## La3Ru4Fe4B6 in Fmm2, no. 42, strained +4.5% in shear between [010] and [100]
PET-OMat-S (machine-learned potential) results
energy relative to the unstrained cell: 4.762 meV/atom
shear stress: 2.580 GPa

## GeSi2O6 in C2, no. 5, +1% axial strain in the [010] direction
DFT-PBE results
energy relative to the unstrained cell: 0.150 meV/atom
uniaxial stress, positive in tension: 0.690 GPa

## 3R-WS2 in R3m, no. 160, under uniaxial strain of +1.6% in the [11-20] direction, other dimensions fixed
PBE+D3(BJ) results
energy relative to the unstrained cell: 3.249 meV/atom
uniaxial stress, positive in tension: 3.828 GPa

## CuInSn2P4 in I-4, no. 82, under uniaxial strain of +2.4% in the [001] direction, other dimensions fixed
DFT-PBE results
energy relative to the unstrained cell: 4.053 meV/atom
uniaxial stress, positive in tension: 2.186 GPa